Calculated properties

r2SCAN on HSE06 geometries predicts that the F<sub>N</sub>–V<sub>Ga</sub> center in GaN (charge 0, spin 1/2, about C1 symmetry, nucleus: Ga with 4 N at 1.94 to 1.95 Å, 4.74 Å from the atom with the most spin) has a C<sub>Q</sub>(⁶⁹Ga) of 1.53 MHz and a spin density integrated over the atom's Voronoi cell of 0.003 electrons.